Computed values

## gas-phase ion-pair dissociation e⁻ + S(O)H2 → S(O)H⁺ + H⁻ + e⁻
r2SCAN-D4//ωB97X-D3(BJ) results
remark: not checked against measurements
thermochemical onset at 0 K: 11.87 eV

## the gas-phase ion-pair formation e⁻ + SiH2(PMe3) → SiH(PMe3)⁺ + H⁻ + e⁻
B2GP-PLYP-D3(BJ)//ωB97X-D3(BJ) results
remark: not checked against measurements
thermochemical onset at 0 K: 8.82 eV

## gas-phase dissociative electron attachment e⁻ + SiMeI3 → SiI3 + CH3⁻
CCSD(T)//ωB97X-D3(BJ) results
remark: not checked against measurements
thermochemical onset at 0 K: 3.56 eV

## dissociative ionization of gas-phase SeO2Br by electron impact to give SeO2⁺ + Br + 2e⁻
CCSD(T)//ωB97X-D3(BJ) results
remark: not checked against measurements
thermochemical onset at 0 K: 11.75 eV

## gas-phase ion-pair dissociation e⁻ + ZnCl(NH2) → Zn(NH2)⁺ + Cl⁻ + e⁻
r2SCAN-D4//ωB97X-D3(BJ) results
remark: not checked against measurements
thermochemical onset at 0 K: 9.13 eV

## dissociative ionization of gas-phase IrO2I2 by electron impact to give IrO2I⁺ + I + 2e⁻
ωB97M-V//ωB97X-D3(BJ) results
remark: not checked against measurements
thermochemical onset at 0 K: 10.21 eV

## the gas-phase ion-pair formation e⁻ + Fe(chd)(CO)2 → Fe(chd)(CO)⁻ + CO⁺ + e⁻, chd: 1,3-cyclohexadiene
ωB97M-V//ωB97X-D3(BJ) results
remark: not checked against measurements; the double hybrid and the other functionals disagree; a ground state's spin is unsure
thermochemical onset at 0 K: 14.53 eV

## the gas-phase ion-pair formation e⁻ + MoOBr4 → MoBr4⁺ + O⁻ + e⁻
r2SCAN-D4//ωB97X-D3(BJ) results
remark: not checked against measurements
thermochemical onset at 0 K: 11.61 eV

## gas-phase dissociative electron attachment e⁻ + HfCl3(acac) → HfCl3 + acac⁻, acac: acetylacetonato
PBE0-D3(BJ)//ωB97X-D3(BJ) results
remark: not checked against measurements
thermochemical onset at 0 K: 2.78 eV

## gas-phase dissociative electron attachment e⁻ + La(OMe)2 → La(OMe) + OCH3⁻
r2SCAN-D4//ωB97X-D3(BJ) results
remark: not checked against measurements
thermochemical onset at 0 K: 3.12 eV

## the gas-phase dissociative ionization e⁻ + InMe2(NMe2) → InMe(NMe2) + CH3⁺ + 2 e⁻
ωB97M-V//ωB97X-D3(BJ) results
remark: not checked against measurements
thermochemical onset at 0 K: 12.52 eV

## the gas-phase dissociative ionization e⁻ + BH2(CF3) → BH(CF3) + H⁺ + 2 e⁻
r2SCAN-D4//ωB97X-D3(BJ) results
remark: not checked against measurements
thermochemical onset at 0 K: 17.95 eV

## gas-phase dissociative electron attachment e⁻ + AlCl2(NHMe) → AlCl2⁻ + NHMe
B2GP-PLYP-D3(BJ)//ωB97X-D3(BJ) results
remark: not checked against measurements
thermochemical onset at 0 K: 2.01 eV

## gas-phase dissociative electron attachment e⁻ + Si(iPr)3 → Si(iPr)2 + iPr⁻
ωB97M-V//ωB97X-D3(BJ) results
remark: not checked against measurements
thermochemical onset at 0 K: 2.52 eV

## the gas-phase dissociative electron attachment e⁻ + BH2(tBu) → BH2 + tBu⁻
ωB97M-V//ωB97X-D3(BJ) results
remark: not checked against measurements
thermochemical onset at 0 K: 4.25 eV

## gas-phase dissociative ionization e⁻ + Sb(vinyl)Cl2 → Sb(vinyl)Cl⁺ + Cl + 2 e⁻
ωB97M-V//ωB97X-D3(BJ) results
remark: not checked against measurements
thermochemical onset at 0 K: 11.13 eV

## gas-phase dissociative electron attachment e⁻ + GeMe3(tBu) → GeMe3⁻ + tBu
B2GP-PLYP-D3(BJ)//ωB97X-D3(BJ) results
remark: not checked against measurements
thermochemical onset at 0 K: 1.95 eV

## dissociative ionization of gaseous AuCl(CO) by electron impact to give AuCl + CO⁺ + 2 e⁻
CCSD(T)//ωB97X-D3(BJ) results
remark: not checked against measurements
thermochemical onset at 0 K: 16.27 eV

## gas-phase dissociative electron attachment e⁻ + InMe(tBu) → In(tBu)⁻ + CH3
B2GP-PLYP-D3(BJ)//ωB97X-D3(BJ) results
remark: not checked against measurements
thermochemical onset at 0 K: 0.80 eV

## the gas-phase dissociative ionization e⁻ + ZnMe(OEt) → Zn(OEt) + CH3⁺ + 2 e⁻
r2SCAN-D4//ωB97X-D3(BJ) results
remark: not checked against measurements
thermochemical onset at 0 K: 13.15 eV

## gas-phase dissociative electron attachment e⁻ + SiF(NMe2)2 → Si(NMe2)2 + F⁻
B2GP-PLYP-D3(BJ)//ωB97X-D3(BJ) results
remark: not checked against measurements
thermochemical onset at 0 K: 1.31 eV

## the gas-phase dissociative electron attachment e⁻ + SnMe3Ph → SnMe3 + Ph⁻
ωB97M-V//ωB97X-D3(BJ) results
remark: not checked against measurements
thermochemical onset at 0 K: 2.31 eV

## gas-phase dissociative electron attachment e⁻ + HMe-amd → Me-amd⁻ + H, parent molecule: N,N'-dimethylacetamidine
CCSD(T)//ωB97X-D3(BJ) results
remark: not checked against measurements
thermochemical onset at 0 K: 2.29 eV

## the gas-phase dissociative ionization e⁻ + TaF5(OH2) → TaF5 + H2O⁺ + 2 e⁻
B2GP-PLYP-D3(BJ)//ωB97X-D3(BJ) results
remark: not checked against measurements
thermochemical onset at 0 K: 13.40 eV